Formula	Symmetry	System	Theory	Electron affinity χ [eV]
PtS(100) surface	P4_2/mmc, no. 131	outermost layer half a layer of PtS2, subsurface Pt, from the bulk band edges	HSE06	4.90